{"compound": "marcasite-type CoTe2", "method": "DFT (LDA)", "remark": "doubtful: it includes the strain energy of another functional's geometry", "formation energy [eV per atom]": -0.26, "experimental value": "formation enthalpy = -19.5 kcal/mol, or -0.282 eV/atom (measured at 603-723 K, corrected to 298 K with estimated heat capacity change, emf cell)"}
{"compound": "In2GaSb3 (indium gallium antimonide)", "space_group": "#156", "method": "DFT-r2SCAN", "remark": "doubtful", "density of states within about 0.2 eV of the Fermi level [states/eV per atom]": 0.016}